Tl2SiS3 (P-1, No. 2), small hole polaron / r2SCAN+rVV10 / trapping energy 0.06 eV / level above valence band 0.73 eV / distortion energy 0.67 eV
Ag2MnCr2Se6 (C2/m), (010) surface, ending in CrSe2 over Ag / r2SCAN / moment within spheres of topmost atoms (Cr) 2.98 μB / moment within spheres of topmost atoms (Mn) 3.48 μB
brezinaite (Cr3S4), (20-1) slab, outermost layer S, subsurface Cr / r2SCAN / work function 4.73 eV
Sr3Al2Sn2 (Immm, No. 71), neutral Vac_Al, Al-rich / r2SCAN / unrelaxed formation energy 1.53 eV
Cu2Zn0.25Fe0.75GeSe4 (I-42m, No. 121), configurationally random alloy / r2SCAN / mixing energy -0.3 meV/atom / interaction parameter -0.011 eV per shared site / density 5.50 g/cm³ / volume above Vegard's law -0.1 %
La2OSeF2 (R-3m, No. 166), (10-17) slab, outermost layer F, subsurface O, from the bulk band edges / r2SCAN / ionization energy 5.38 eV
Ba3(CO3)Cl4 (Pnma, No. 62), (010) slab, outermost layer Cl, subsurface Ba and O, from the bulk band edges / r2SCAN / electron affinity 0.32 eV
ZrSnO4 (I-4m2, No. 119), O_i diffusion, path: the easiest / HSE06 on a learned potential's paths / migration barrier 1.46 eV